Computed values

| formula | system | theory | remark | trap energy ET − EV for the +2/+1 transition, with EV of 4H-SiC [eV] |
|---|---|---|---|---|
| O vacancy near the interface of nitrided SiO2 on 4H-SiC(11-20) | within a-SiO2, 2.0 Å beyond interface 1, first shell of 2 Si | TASK | one site in one model; a metastable level in HSE06; the same calculation in HSE06 missed its lab check | 0.17 |